Computed values

According to DFT (r2SCAN), Ti5Fe2SiC5 (P4/mmm) has a volumetric mass density of 5.29 g/cm^3, an energy above the convex hull of competing phases of 42 meV atom⁻¹, a cohesion energy of 6.57 eV/atom and a density of states at the Fermi level of 0.17 per eV per atom.
At the PBEsol+DMFT at 600 K with a fixed double counting level, Hf2Nb2Fe4Ge3Si4 (I4/mmm) shows a spectral weight on magnetic ions normalised to the total at the poorer edge of the DMFT energy gap, assigned 0 if there is no gap or a broad band sets it of 0.00 %.
At the DFT (r2SCAN) level, MnPdAl2 (I4/mmm) shows a volumetric mass density of 6.32 g/cm^3, an energy above the convex hull of competing phases of 84 meV atom⁻¹, a cohesion energy of 4.17 eV/atom and a density of states at the Fermi level of 0.49 per eV per atom.
According to r²SCAN+U+rVV10, AuVCl6 (Cmcm) has a formation energy per atom of -0.86 eV/atom.
According to DFT (r2SCAN), monoclinic gallium(III) sulfide has an elastic shear modulus of 27 GPa and a Young's modulus (Y) of 65 GPa.
At the DFT (r2SCAN) level, Zr₂Sc₂O₇ (Amm2) shows a volumetric mass density of 4.96 g/cm^3, an energy above the convex hull of competing phases of 95 meV atom⁻¹ and a cohesion energy of 7.27 eV/atom.
According to DFT (r2SCAN), WAl₂N₄ (Fd-3m) has a net magnetization of 0.00 μ_B/atom.
At the r²SCAN+U+rVV10 level, the (100) facet of Fe₂CuGeC₂O₄F₁₂ (C2/c) shows an E_surf of 0.52 J/m2.
At the DFT (r2SCAN) level, In₂YN₃ (R3m) shows a computed band gap Eg of 0.28 eV.
According to DFT (PBEsol), VNi₂Ge (P6₃/mmc) has a logarithmic average phonon frequency ω_log of 16.2 meV, a London penetration depth λL in the clean limit of 100 nm, an intrinsic coherence length ξ0 of 257 nm and a twice the first moment of the Eliashberg function α²F(ω) of 177 meV².
At the DFT (r2SCAN) level, AuCaBaAs₂ (C2/m) (no spin) shows a volumetric mass density of 6.53 g/cm^3, a cohesion energy of 3.71 eV/atom and a density of states at the Fermi level of 0.034 per eV per atom.
According to r²SCAN+rVV10, C14 Fe₂Nb has an elastic shear modulus of 95 GPa and a Young's modulus (Y) of 243 GPa.
At the DFT (r2SCAN) level, AlTaFe₂ (P3m1) shows a volumetric mass density of 9.86 g/cm^3, an energy above the convex hull of competing phases of 57 meV atom⁻¹, a cohesion energy of 5.45 eV/atom and a density of states at the Fermi level of 0.54 per eV per atom.
According to DFT (r2SCAN), ScTh3P2O3N (Imm2) has a cell volume per atom of 18.8 Å³ per atom.
According to DFT (r2SCAN), Pb₂ScSbO₆ (lead scandium antimonate) (R3) has a formation energy per atom of -2.06 eV/atom.
At the DFT (r2SCAN) level, TiO₂ (titanium dioxide) (Pnma) shows an elastic shear modulus of 23 GPa and a Young's modulus (Y) of 53 GPa. In experiments on TiO2 (rutile, P42/mnm), the shear modulus is 112.44 GPa (single crystal, 298 K, Hill average from single-crystal constants, ultrasonic pulse) and the Young's modulus is 293 GPa.
At the r²SCAN+U level, Ni2MoO6 (P1) shows a formation energy per atom of -1.39 eV/atom.
At the DFT (r2SCAN) level, SnAlFe₆ (P-6m2) shows an elastic shear modulus of 47 GPa and a Young's modulus (Y) of 127 GPa.
According to r²SCAN+U+rVV10, SnMnZn₂O₆ (R-3m) has a computed band gap Eg of 0.00 eV.
At the r²SCAN+U level, ZrNi₃O₅ (Pc) shows a maximum local moment m_max of 1.66 Bohr magnetons, a spontaneous magnetization of 0.00 T and a magnetic energy difference ΔE = E_other − EFM (lowest-energy other order) of -91 meV per magnetic atom.
According to r²SCAN+rVV10, CuTiSbS4 (P21/m) has a computed smallest direct band-gap energy Eg,dir of 0.61 eV.
At the DFT (r2SCAN) level, MnFe4C3 (Cmcm) shows an elastic shear modulus of 83 GPa and a Young's modulus (Y) of 215 GPa.
According to HSEsol, Ba3In2P4 (C2/c) has a computed band gap Eg of 1.76 eV.
At the DFT (r2SCAN) level, AlSi₃C₃N (P3m1) shows an elastic shear modulus of 178 GPa and a Young's modulus (Y) of 421 GPa.
According to DFT (r2SCAN), the (201) facet of Fe₆La₄O₁₅ (Cm) has an E_surf of 1.14 J/m2.
According to DFT (r2SCAN), Pd₁₅Fe₃Th₂ (P4/mmm) has an elastic shear modulus of 57 GPa and a Young's modulus (Y) of 153 GPa.
At the DFT (PBEsol) level, Al₇Mo₆Ti₁₅ (R-3) shows a volumetric mass density of 5.62 g/cm^3, an energy above the convex hull of competing phases of 44 meV atom⁻¹ and a density of states at the Fermi level of 0.85 per eV per atom.
According to DFT (r2SCAN), CuCo₂Ge₃ (P6₃cm) has a volumetric mass density of 8.06 g/cm^3, an energy above the convex hull of competing phases of 82 meV atom⁻¹, a cohesion energy of 4.15 eV/atom and a density of states at the Fermi level of 0.41 per eV per atom.
At the DFT (r2SCAN) level, the (010) facet of MoLuO₄F (P2₁/c) shows an E_surf of 0.50 J/m2.
According to r²SCAN+U, Mg5VO6 (P4/mmm) has a compression modulus of 170 GPa.
At the revTPSS level, IrHfSi (Pnma) shows a cell volume per atom of 15.5 Å³ per atom.
At the PET-MAD, harmonic, on a structure that the potential relaxed and DFT didn't level, BiSr₃O₅ (Pm) shows a lowest Γ-point optical phonon frequency from a machine-learned potential (negative if imaginary) of 62 1/cm, a maximum phonon frequency at Γ from a machine-learned interatomic potential (no NAC) of 601 1/cm, a phonon ω_min over cell-doubling q (ML potential, < 0 if imaginary) of 37 1/cm, a MLIP minimum phonon frequency ω_min (negative if imaginary, otherwise 0) of 0 1/cm, an upper limit of the phonon spectrum predicted by an ML potential of 616 1/cm and an average phonon frequency from a machine-learning interatomic potential of 253 1/cm.